Task: estimate the r²SCAN+rVV10 result for the (001) monoclinic Ni$_2$PtF$_8$ surface (#12) (8.3-Å-thick slab) (remark: not the ground state).
Answer: valence band maximum below the vacuum level 7.46 eV

Q: What does TASK give for the (001) orthorhombic Sn$_4$OF$_6$ surface (#19) (8.0-Å-thick slab)?
A: The valence band maximum below the vacuum level is 6.20 eV.